| Compound | Symmetry | Case | Theory | Result |
|---|---|---|---|---|
| tetragonal TiZrCN | P4/mmm | - | r²SCAN | cell parameter a 3.158 Å; cell parameter along the c axis 4.522 Å; density ρ 6.079 g/cm³; ⟨dNN⟩ 2.233 Å |
| cubic Rb₂CoF₆ | Fm3̄m | -1.2% uniaxial deformation along [001] | MACE-MPA-0 (machine-learned potential) | strain-induced change in total energy 0.290 meV/atom; uniaxial stress σ (positive in tension) -0.410 GPa |